Simulation summary

## Mn2RuSi (F-43m, no. 216)
OFR2 results
remark: doubtful
net moment: 0.50 μB per atom

## Nb2Pt (I4/mcm, no. 140), (001) biaxial strain, ε = -0.8%
r²SCAN results
lowest optical phonon at the zone centre (negative if imaginary): 90.84 cm⁻¹

## LaYO3 (P-3m1, no. 164)
r²SCAN results
lowest optical phonon at the zone centre (negative if imaginary): 71.68 cm⁻¹
mean lattice thermal conductivity at 300 K: 3.070 W/(m K)
lattice thermal conductivity across the c axis at 300 K: 3.117 W/(m K)
lattice thermal conductivity along the c axis at 300 K: 2.977 W/(m K)
mean lattice thermal conductivity at 300 K with a single isotope of each element: 3.071 W/(m K)

## TiMoS2Te2 (P-6m2)
optB88-vdW results
density of states within about 0.2 eV of the Fermi level: 0.735 states/eV per atom
spin polarisation near the Fermi level: 26.51 %
largest spin moment on one atom: 0.176 μB

## W2RuIr (I4/mmm, no. 139)
SevenNet-l3i5 (machine-learned potential) results
volume: 15.2 Å³ per atom

## Fe2SnGe (Fm-3m)
r²SCAN results
density of states within about 0.2 eV of the Fermi level: 0.314 states/eV per atom
mean Fermi velocity: 3.286 10⁵ m/s

## AuPd (I41/amd, no. 141), with the lattice vectors of PtPd
HSE06 results
density of states within about 0.2 eV of the Fermi level: 0.223 states/eV per atom

## In2Al2NSb3 (P-4m2, no. 115)
r²SCAN results
volume: 26.5 Å³ per atom

## KMgCuS2 (P2/c, no. 13), [001]–[010] shear strain: +1.5%
r²SCAN results
remark: without LO-TO splitting
top optical phonon: 415 cm⁻¹

## SnAsSe (Pnna)
r²SCAN+D3(BJ) results
hole mass (harmonic mean over directions): 0.550 m_e
highest zone-centre vibration of the computed cell: 263.0 cm⁻¹

## CuIn3Sb2S2 (P-4m2, no. 115)
HSE06 results
remark: doubtful
theoretical band gap: 0.22 eV

## Cs2Rb2CdP2 (R-3m, no. 166), with the lattice vectors of Cs2K2CdP2
HSE06 results
theoretical band gap: 1.37 eV

## B2 IrAl (Pm-3m, no. 221)
r²SCAN results
volume: 13.4 Å³ per atom

## TaNb2AlB8 (P6/mmm)
PBEsol results
resistivity at 300 K: 12.9 μΩ cm

## fluorite-type PtAl2 (Fm-3m)
r²SCAN results
lattice constant a: 5.899 Å
density: 8.059 g/cm³
mean distance to the nearest neighbour: 2.554 Å
mean distance from Al to its 4 nearest neighbours: 2.554 Å
experimental value: a = 5.922 Å (cubic), density = 7.963 g/cm³ (X-ray)

## In2Ga2PSbAs2 (Pm, no. 6)
r²SCAN results
lowest optical phonon at the zone centre (negative if imaginary): 54.11 cm⁻¹